Computed values

According to WC, M-TaYO4 (C2/c, monoclinic) (remark: doubtful: it includes the strain energy of another functional's geometry) has an energy relative to the P2/c phase of 5.24 meV atom⁻¹. At the GGA-PBE level, monoclinic NbYO4 (P2/c, monoclinic) (relaxed from the Pc structure) (remark: doubtful: it includes the strain energy of another functional's geometry) shows an energy relative to the P2/c phase of -0.04 meV atom⁻¹. At the PET-OMAD-S (machine-learned potential) level, hexagonal ordered Si0.5Sn0.5 (P63/mmc, hexagonal) shows an energy relative to the P2/c phase of 116.8 meV atom⁻¹. At the GFN1-xTB (tight binding) level, cubic ordered Sn0.5Ge0.5 (F-43m, cubic) shows an energy relative to the P2/c phase of 118.8 meV atom⁻¹.